Computed values

zincblende Al0.75Sc0.25N with 6.25% Si and 2.08% charge-compensating vacancies on the cation sublattice (fully relaxed, single Al32Sc12Si3N48 SQS) was studied in r²SCAN+rVV10, where its mean net Bader charge of Al equals 2.48 e, its mean net Bader charge of Sc equals 1.87 e, its mean net Bader charge of Si equals 3.14 e and its mean net Bader charge of N equals -2.32 e.